Formula, Functional, Shortest C–Mo bond length between adsorbate and surface [Å], Shortest N–Mo bond length between adsorbate and surface [Å], Adsorbate C–H bond length [Å], Adsorbate C–N bond length [Å], Adsorbate N–H bond length [Å]
CHNH2(ads) on Mo(321), rev-vdW-DF2, 2.10, 2.25, 1.10, 1.43, 1.02